DFT results

According to r²SCAN+rVV10, the (100) surface of Rb2Zn3F8 (space group C2/m) has a specific surface energy of 0.38 J/m².
At the r²SCAN+rVV10 level, the (102) surface of Ba3Pd2Cu (space group Pnma) shows a specific surface energy of 0.59 J/m².